{"formula": "a (100) superlattice of rutile TiO2 and SnO2", "case": "2 and 2 cation planes in turn, stress-free", "xc": "HSE06 on r2SCAN+rVV10 geometries", "remark": "not checked against measurements", "ΔE relative to 0.5 TiO2 (rutile) + 0.5 SnO2 (rutile) [meV per formula unit]": 62.5}